Simulation summary

We ran PBE0-D3(BJ)//ωB97X-D3(BJ) on the gas-phase dissociation TeCl(NHtBu) → Te(NHtBu) + Cl (remark: not checked against measurements) and found that its ΔE_diss(0 K) is 2.78 eV. We ran r²SCAN+rVV10 on the reaction Zn(PEt3)* + 2 Cl* → Zn vacancy + ZnCl2(PEt3)(g) at a top Zn atom (originally bonded to 4 Cl) on δ-ZnCl2(100) (1.82 nm² cell) (remark: not checked against measurements) and found that its energy change on desorption of the etch product is 2.57 eV.